uncovered (0001) face of ruthenium, surface Ru atom (bonded to 9 Ru, and to 2 N of the adsorbate; level with the adsorbate-free surface's top heavy atom) beside intact adsorbed N2O, coverage 0.99 per nm² by PBEsol ΔSCF on r2SCAN+rVV10 geometries (remark: at best metastable, as a reacted form is lower) -> Ru 3d5/2 binding energy (referenced to the Fermi level, calibrated to one measured line) 279.90 eV, Ru 3d5/2 chemical shift referenced to the substrate's own Ru 3d5/2 line -0.09 eV
clean RuAl(110), surface Ru atom (bonded to H, 6 Al and 4 Ru, and to C and In of the adsorbate; 0.2 Å above the adsorbate-free surface's top heavy atom; one of 2 alike) beside intact adsorbed InMe3, coverage 1.00 per nm² by PBEsol ΔSCF on r2SCAN+rVV10 geometries (remark: its lab check passed, but had no case like this; its calibration, in a metal, may not carry over; at best metastable, as a reacted form is lower) -> Ru 3d5/2 binding energy (referenced to the Fermi level, calibrated to one measured line) 278.93 eV